MACE-MPA-0 (machine-learned potential) run on KHBr2 [I4/mcm, tetragonal] (remark: without LO-TO splitting) finished: maximum zone-center phonon frequency (no LO-TO splitting) = 709 1/cm
GGA-PBEsol run on Nb8Ga [I4/mmm] (remark: without LO-TO splitting) finished: maximum zone-center phonon frequency (no LO-TO splitting) = 224 1/cm
PET-OMat-S (machine-learned potential) run on NaIn2GaI4 [P2/m, monoclinic] (remark: without LO-TO splitting) finished: maximum zone-center phonon frequency (no LO-TO splitting) = 115 1/cm
GGA-PBEsol run on AcAgSO6 [P312, trigonal] (remark: without LO-TO splitting) finished: maximum zone-center phonon frequency (no LO-TO splitting) = 727 1/cm